Substitutional Si on the N site in monoclinic YAl$_3$N$_4$ (Cm) (atomically ordered alloy, substitution at the 2a Wyckoff site, 4 neighbouring Al atoms, average site–Al distance 2.02 Å) was studied in DD-RSH-CAM (remark: this charge state isn't settled), where its distance from the Si atom to its nearest neighbour, N (charge +3) equals 1.76 Å and its displacement of the Si atom from the lattice site (charge +3) equals 2.00 Å.
Within r2SCAN+rVV10, the ligand transfer O* + COF2 → O-COF* + F*, which hands F to a top Y atom (originally bonded to 5 O) on clean bixbyite Y$_2$O$_3$(111) (1.94 nm² surface cell) (remark: not checked against measurements) is found to have an adsorption energy before reaction (negative if bound) of -2.30 eV and a reaction energy (from the separated reactants to the product) of -2.96 eV.
Within DFT-PBEsol, the band of the Si-H stretch of SiH bonded to three Si (one mode per cell) at the reacting site after the step N-H* + Hf(NEtMe)4 → N-Hf(NEtMe)3* + HNEtMe on silicon (100)-(2×1) surface with one NH$_2$ group and one hydrogen atom per dimer and the groups lined up on one side of the row (cell area 1.2 nm²) (remark: the product may have lower forms) is found to have a harmonic wavenumber of 2088 cm-1.
Within DFT-r2SCAN, a complex of a Ge vacancy and an O interstitial defect in zinc-blende SiGe (an ordered alloy, charge 0, C2v symmetry, local vibrational mode: the 5th highest of 5, in a phonon gap) is found to have a share of the mode's kinetic energy (on the defect's O) of 0.49, a share of the mode's kinetic energy (on a nearby Ge, the highest in share of 4 such) of 0.08, a share of the mode's kinetic energy (on a nearby Ge, the 2nd highest in share of 4 such) of 0.07, a share of the mode's kinetic energy (on a nearby Ge, the 3rd highest in share of 4 such) of 0.07, a share of the mode's kinetic energy (on a nearby Ge, the 4th highest in share of 4 such) of 0.07 and a share of the mode's kinetic energy (on a Si 1.69 Å from the defect's O, the higher in share of 2 such) of 0.03.
Within DFT-r2SCAN, an O atom (bonded to 2 In and 2 Zn; 3.38 Å from the defect) at an O vacancy (charge +2; the missing O was bonded to 3 In and 1 Ga; nearest metals In at 2.0 Å, In at 2.2 Å, Ga at 2.4 Å, In at 2.8 Å and Zn at 3.6 Å) in amorphous InGaZnO4 of low density (4.75 g/cm³) (remark: not checked against measurements; a learned potential made the glass; includes a lasting rearrangement of the glass; without the cell's charged background, about 0.2 eV higher per unit of positive charge; with the core hole its sign may differ) is found to have an initial-state O 1s binding-energy shift (relative to its element's mean in the defect-free film) of 0.64 eV and an initial-state O 1s binding-energy shift (relative to the same atom without the defect) of 0.12 eV.
An O atom (bonded to 3 Ga; 2.80 Å from the defect) at an O vacancy with one H 2.1 Å away (charge -1; as H on metal; the missing O was bonded to 3 Ga; the metals nearest to the vacant site are Ga at 1.5 Å, Ga at 1.7 Å, Ga at 2.5 Å, Ga at 3.5 Å and Zn at 3.5 Å) in amorphous oxide of Ga and Zn in the atomic ratio 5:1 was studied in DFT-r2SCAN (remark: such values missed their lab check; a learned potential made the glass; metals trap two of the electrons), where its quadrupole coupling C_Q of ¹⁷O equals 4.15 MHz and its field-gradient asymmetry η equals 0.88.
Within PBEsol on HSE06 geometries, a complex of substitutional F on the O site and substitutional N on the O site in α-aluminum oxide (charge -1, spin 1/2, about C1 symmetry, nucleus: O with 4 Al at 1.84 to 2.09 Å, 2.09 Å from the atom with the most spin) (remark: this charge is never the stable one) is found to have an isotropic ¹⁷O hyperfine coupling a of -64.4 MHz, an axial ¹⁷O hyperfine coupling b (A∥ = a + 2b) of -2.97 MHz, a quadrupole coupling eQVzz/h of ¹⁷O of 2.21 MHz and a net spin on the atom (in its Voronoi cell) of 0.031 electrons.
Within DFT-r2SCAN, substitutional Na on the In site in cubic InAl$_3$As$_4$ (P$\bar{4}$3m) (alloy with an ordered atomic arrangement) is found to have a Bader charge of the Na atom (defect charge 0) of 0.79 e and a Bader charge of the Na atom (defect charge -2) of 0.78 e.